Calculated properties

At the GGA-PBEsol level, Ag2CoAl (Fm-3m, No. 225) shows a largest single-site spin moment (m_max) of 1.397 μ_B.